First-principles data

## corundum (aluminum(III) oxide), O-site Cl adjacent to a vacancy on the O sublattice, charge state +1
r2SCAN meta-GGA results
remark: such values missed their lab check, which had only other elements
defect-induced change in the 2p binding energy of one aluminum atom 1.3 Å from the center of the defect (initial-state model, relative to the perfect crystal): 0.45 eV
aluminum 2p initial-state core-level shift (CLS) in binding energy with respect to the pristine crystal, for the one atom with the lower value among 2 inequivalent types 2.5 Å from the center of the defect: 0.44 eV
initial-state ΔE<sub>B</sub>(Al 2p) w.r.t. perfect crystal (avg. of 2 atoms at r = 2.5 Å from defect center, higher-valued of 2 site types at this r): 0.54 eV
defect-induced change in the 2p binding energy of one aluminum atom 3.0 Å from the center of the defect (initial-state model, relative to the perfect crystal): 0.30 eV
defect-induced change in the 2p binding energy of one aluminum atom 3.3 Å from the center of the defect (initial-state model, relative to the perfect crystal): 0.47 eV
defect-induced change in the 2p binding energy of one aluminum atom 3.4 Å from the center of the defect (initial-state model, relative to the perfect crystal): 0.67 eV